Simulation summary

Formula, Case, Method, Remark, Stable charge state at the VBM of 4H-SiC [e], Stable charge state for EF at the 4H-SiC conduction band minimum [e]
Al on Si's site with added H near the interface of nitrided SiO2 on the polar faces of 4H-SiC, "5.8 Å into 4H-SiC from interface 1, Si face (0001) of 4H-SiC against nitrided SiO₂", HSE, one site in one model; shallow levels aren't counted, 1, -2